Calculated properties

Compound	Symmetry	System	Theory	Remark	Substitution energy E_sub [eV]
AuSnInSe3	Cmcm	Bi substituting for Sn, 1 in 6	r²SCAN+rVV10	doubtful: it includes the strain energy of another functional's geometry	0.83
cubic stannic oxide	Pa3̄	Ta_Sn defect, site fraction 1/8	SevenNet-0 (machine-learned potential)	-	-3.50
AuIrTi₄	P4/mmm	Pt_Ir defect, site fraction 1/4	r²SCAN	-	0.19
CdI2-type silicon disulfide	P3̄m1	vanadium atom occupying a silicon lattice site, site fraction 1/9	r²SCAN+D3(BJ)	-	-0.40
Ti₄ZrHfN₆	P3m1	F_N defect (site 2 of 6), site fraction 1/24	PBEsol	-	0.59
C14 Zn₂Ti	P6₃/mmc	Ni_Zn defect (12-fold site), site fraction 1/24	PBEsol	-	-0.28
gallium(II) selenide	-	Te_Se defect (site 1 of 3) in a sheet, site fraction 1/18	PET-OMat-S (machine-learned potential)	-	0.46
chalcopyrite zinc tin arsenide	-	Mo_Zn defect, site fraction 1/8	SevenNet-l3i5 (machine-learned potential)	-	1.61
Al₁₃Mn₄Si₄	I4̄m2	Cu_Mn defect, site fraction 1/8	HSE06	doubtful	0.35
In₇Te₁₀	R32	Ni_In defect (site 1 of 3), site fraction 1/14	PBEsol	doubtful	1.46
rock-salt GaTe	Fm-3m	In substituting for Ga, 1 in 27	r²SCAN	doubtful	-0.30
Mg₂BaP₂	I4/mmm	Te_P defect, site fraction 1/18	WC	doubtful: it includes the strain energy of another functional's geometry	0.21